Computed values

At the RPBE level, interstitial hydrogen impurity at the Σ5 (310)[001] symmetric tilt grain boundary of CsCl-type IrAl (one solute atom per 0.85 nm²) (remark: not checked against measurements) shows a segregation energy from an interstitial site in bulk IrAl (negative if bound) (most stable site) of -1.42 eV.
According to r2SCAN, interstitial H at the metastable form of the coincidence interface of IrAl(110) with O-terminated α-quartz SiO2(0001) (one solute atom per 1.27 nm², matched at 10:6 surface cells, rotated by 0°, SiO2 strained by 1.4% and -0.6%) (remark: not checked against measurements; an idealized interface, with no sites tried inside the SiO2; the partner has distorted; the clean interface may be only metastable; the host has moments that may be an artifact) has a segregation energy from an interstitial site in bulk IrAl (negative if bound) (most stable site) of -2.69 eV.
At the RPBE level, interstitial C at the IrAl(110)/Ta-terminated WC-type TaN(0001) interface (one solute atom per 1.14 nm², matched at 9:16 surface cells, rotated by 5.9°, TaN strained by -0.4% and -4.2%) (remark: not checked against measurements; an idealized interface, with no sites tried inside the TaN) shows a segregation energy from an interstitial site in bulk IrAl (negative if bound) (most stable site) of -3.96 eV.